Simulation summary

r2SCAN+rVV10 gives Zr3Cd [Pm-3m] a mass per unit volume of 7.35 g/cm3, a signed distance to the hull of all other phases (positive above) of 17 meV/atom, a crystal binding energy relative to isolated atoms of 4.90 eV atom⁻¹ and a total density of states (TDOS) at EF of 0.72 per eV per atom.
r2SCAN+rVV10 gives Rh3Te3BrCl2 [No. 12] a mass per unit volume of 6.48 g/cm3, a signed distance to the hull of all other phases (positive above) of 2 meV/atom and a crystal binding energy relative to isolated atoms of 3.88 eV atom⁻¹.
PBE gives NaCa4Sb3 [No. 140] a mass per unit volume of 3.70 g/cm3, a crystal binding energy relative to isolated atoms of 2.90 eV atom⁻¹ and a total density of states (TDOS) at EF of 0.43 per eV per atom.
PBE predicts that Li2ZnSi [No. 216] has a mass per unit volume of 3.23 g/cm3, a signed distance to the hull of all other phases (positive above) of 23 meV/atom and a crystal binding energy relative to isolated atoms of 2.49 eV atom⁻¹.